DFT results

α-cristobalite SiO₂(101) surface with 4.9 single silanol groups per nm², band of the Si-O stretch of OH bonded to Hf and Si (one mode per cell) at the reacting site before the step O-HfBr3* + NH3 → O-HfBr2(NH2)* + HBr (earlier: HfBr4 binds at O-H and loses Br as HBr), A_cell = 1.6 nm² by HSE06-D3(BJ) (remark: such values missed their lab check in r2SCAN+rVV10; less sure, as it couples to atoms that were held) → harmonic vibrational wavenumber ν̃ 833 cm-1